Calculated properties

Crystal  Case  Method  Result
second transition state in the aqueous cleavage of the B-O bond of B(OH)2-OSi(OH)3 (a cluster model of borosilicate glass) by water  3 further explicit waters, in pure water, associative path; at this point: H transfer  B3LYP-D4/C-PCM  B–O_LG distance (LG: leaving group) 1.463 Å; abs(ν_imag) 498 cm^-1
the third transition state in the aqueous cleavage of the B-O bond of B(OH)2-OSi(OH)3 (a cluster model of borosilicate glass) by water (helped by NH4⁺)  3 further explicit waters, etchant at 1 mol/L, associative path; at this point: B-O breaks and H transfer  B3LYP-D4/C-PCM  B–O_LG distance (LG: leaving group) 1.617 Å; abs(ν_imag) 606 cm^-1
gaseous BO2  name: boron dioxide  ωB97X-D3(BJ)  center–ligand internuclear distance R(B–O) 1.261 Å; θ(O–B–O) 180 °
second intermediate in the aqueous cleavage of the B-O bond of B(OH)2-OB(OH)2 (a cluster model of B2O3) by water  3 further explicit waters, in pure water, associative path; at this point: adduct  B3LYP-D4/C-PCM  B–O_LG distance (LG: leaving group) 1.492 Å
first transition state in the aqueous cleavage of the B-O bond of B(OH)F-OSi(OH)3 (a cluster model of borosilicate glass) by HF  3 further explicit waters, etchant at 1 mol/L, associative path; at this point: B-F forms and H transfer  B3LYP-D4/C-PCM  B–O_LG distance (LG: leaving group) 1.388 Å; abs(ν_imag) 260 cm^-1; B-F distance (forming bond) 2.009 Å; angle of the bond being formed to the leaving-group bond 98 °
the first transition state in the aqueous cleavage of the B-O bond of B(OH)2-OB(OH)2 (a cluster model of B2O3) by water (helped by H3PO4)  3 further explicit waters, etchant at 1 mol/L, associative path; at this point: B-O forms  B3LYP-D4/C-PCM  B–O_LG distance (LG: leaving group) 1.395 Å; abs(ν_imag) 212 cm^-1; B-O distance (forming bond) 2.053 Å; angle of the bond being formed to the leaving-group bond 95 °
gaseous BOF  name: fluorooxoboron  ωB97X-D3(BJ)  B–O interatomic distance 1.208 Å; B–F interatomic distance 1.289 Å; F–B–O valence angle 180 °
third transition state in the aqueous cleavage of the B-O bond of B(OH)2-OSi(OH)3 (a cluster model of borosilicate glass) by HF2⁻  3 further explicit waters, etchant at 1 mol/L, associative path; at this point: B-O breaks and H transfer  B3LYP-D4/C-PCM  B–O_LG distance (LG: leaving group) 2.015 Å; abs(ν_imag) 186 cm^-1